Computed values

r2SCAN + a wind-force scattering model predicts that the vacancy-mediated Si self-diffusion jump in CaSi (calcium monosilicide) [Cmcm] (jump vector (0, -0.14, -0.5) in fractional coordinates, jump length 2.44 Å) (remark: this method missed its lab check) has an electron-wind coefficient K, the wind's effective charge times the resistivity (negative if pushed along the electron flow) (current along the jump) of -426 μΩ cm, an electron-wind coefficient K, the wind's effective charge times the resistivity (negative if pushed along the electron flow) (current along b) of -379 μΩ cm and an electron-wind coefficient K, the wind's effective charge times the resistivity (negative if pushed along the electron flow) (current along c) of -453 μΩ cm.

r2SCAN + a wind-force scattering model gives the migration of a substitutional Zn impurity atom into a neighboring V_Mo in Mo (molybdenum) [Im3̄m] (jump vector (0.5, 0.5, 0.5) in fractional coordinates, jump length 2.73 Å) (remark: this method missed its lab check; the calculated sign isn't robust; its sign is often wrong in transition metals) an electron-wind coefficient K, the wind's effective charge times the resistivity (negative if pushed along the electron flow) (current along the jump) of 9 μΩ cm.